r2SCAN on HSE06 geometries predicts that Cl on C's site next to N on C's site in 4H-SiC (space group P63mc) (4H polytype, charge +1, spin 1/2, on the hexagonal site of C and the hexagonal site of C, about C1 symmetry, nucleus: C with 4 Si at 1.83 to 1.90 Å, 1.83 Å from the atom with the most spin) has an atomic spin population (Voronoi partitioning) of 0.029 electrons. dielectric-dependent r2SCAN hybrid on r2SCAN geometries gives B on Ga's site at the Ga core of the 90° Shockley partial in GaAs (space group F-43m) (Burgers vector 1/6⟨112⟩, line along ⟨110⟩, glide plane (111), core structure: glide set, with the double-period reconstruction, one defect per 16.0 Å of line) (remark: the same calculation in r2SCAN missed its lab check in Si) a defect–dislocation binding energy for q = 0, positive for attraction of 0.48 eV. r2SCAN gives a substitutional carbon impurity adjacent to an interstitial nitrogen atom in c-Si (spin state with total moment 0 μB for defect charge +1 and 1 μB for defect charge 0) (remark: the carrier changes its orbital on the way; such barriers missed their lab check, and real ones can be far lower) an Eb,p (classical, CC diagram, q = 0 before capture) of 0.00 eV and an activation barrier for capture of a hole at charge 0, Marcus model of 0.00 eV. PBEsol ΔSCF on r2SCAN geometries predicts that Ge on Al's site next to Sc on Al's site in wurtzite AlN (space group P63mc) (charge -1, atom: Sc with 4 N at 1.99 to 2.14 Å, part of the defect) (remark: such values missed their lab check, which had only other elements) has a Sc 2p core-level shift with respect to Sc_Al in the 0 charge state of -0.92 eV.